Computed values

PBE gives ZrPtS2Te2 (space group Cm) an electronic density of states near the Fermi level (within about 0.4 eV) of 0.232 states/eV per atom.
PBE predicts that Ta4Nb4As3P5 (space group Pm) has an electronic density of states near the Fermi level (within about 0.4 eV) of 0.235 states/eV per atom.
LDA predicts that Y5Pb3 intermetallic (space group P63/mcm) ((10-10) in-plane biaxial strain of +1%) has an electronic density of states near the Fermi level (within about 0.4 eV) of 0.692 states/eV per atom.
RPBE gives WAl2 intermetallic (space group I41/amd) (P = 4 GPa) an electronic density of states near the Fermi level (within about 0.4 eV) of 0.704 states/eV per atom.
PBE gives AgO2 (space group Fd-3m) (remark: doubtful) an electronic density of states near the Fermi level (within about 0.4 eV) of 1.069 states/eV per atom.
PBE predicts that ordered Zr0.25Ti0.75MoSi2 (space group C2) (uniaxially strained by -0.75% along [100]) has an electronic density of states near the Fermi level (within about 0.4 eV) of 0.602 states/eV per atom.
PBE predicts that HfNb3O8 (hafnium niobium oxide) (space group C2/m) has an electronic density of states near the Fermi level (within about 0.4 eV) of 0.528 states/eV per atom.
WC gives TaNbW2S4Se4 (space group P-6m2) (-0.8% biaxial strain in the (0001) plane) an electronic density of states near the Fermi level (within about 0.4 eV) of 0.391 states/eV per atom.
PBE predicts that WMo2N3 (tungsten molybdenum nitride) (space group P63/mmc) has an electronic density of states near the Fermi level (within about 0.4 eV) of 0.471 states/eV per atom.
TPSS gives WNb2SnS8 (tungsten niobium tin sulfide) (space group C2/m) (using the WTi2SnS8 cell parameters) an electronic density of states near the Fermi level (within about 0.4 eV) of 0.396 states/eV per atom.
vdW-DF-cx gives CoNiSi4 (cobalt nickel silicide) (space group R-3m) (-2.4% uniaxial deformation along [0001], cell otherwise fixed) an electronic density of states near the Fermi level (within about 0.4 eV) of 0.207 states/eV per atom.
LDA predicts that Li3Fe3PdO8 (space group R-3m) (-0.8% biaxial strain in the (0001) plane) has an electronic density of states near the Fermi level (within about 0.4 eV) of 0.680 states/eV per atom, an electron spin polarization in an energy window around E_F of -2.19 % and a largest local spin magnetic moment μ_spin of 3.646 μB.
PBE predicts that SnGeSi4 (space group Cm) (uniaxially strained by +2.4% along [100]) has an electronic density of states near the Fermi level (within about 0.4 eV) of 0.048 states/eV per atom.
PBE+D3(BJ) gives TaMoSe4 (space group P-3m1) (-1.5% biaxial strain in the (0001) plane) an electronic density of states near the Fermi level (within about 0.4 eV) of 0.365 states/eV per atom, a strain energy of 6.549 meV/atom and an average in-plane normal stress (+ tensile, − compressive) of -3.356 GPa.
PBE predicts that LuLaIr6B4 (lutetium lanthanum iridium boride) (space group P6/mmm) (+3% uniaxial deformation along [0001], cell otherwise fixed) has an electronic density of states near the Fermi level (within about 0.4 eV) of 0.371 states/eV per atom and a longitudinal stress in uniaxial tension (+) or compression (−) of 10.10 GPa.
PBE gives Ba3TaTi2O9 (barium tantalum titanium oxide) (space group P4/mmm) (P = 9 GPa) an electronic density of states near the Fermi level (within about 0.4 eV) of 0.180 states/eV per atom.